Simulation summary

TiSiO4 in #216 by r2SCAN with HSE06 band edges (remark: only lower bounds) → n type limit below conduction band -0.55 eV
InGaAs2 in I-42d by r2SCAN+rVV10 with HSE06 band edges → n type limit below conduction band -0.78 eV
KCu3Te2 in #12 by r2SCAN with HSE06 band edges (remark: only lower bounds) → n type limit below conduction band 1.17 eV
C4H4BrN2NaO3 in #15 by r2SCAN+rVV10 with HSE06 band edges (remark: only lower bounds) → n type limit below conduction band 1.76 eV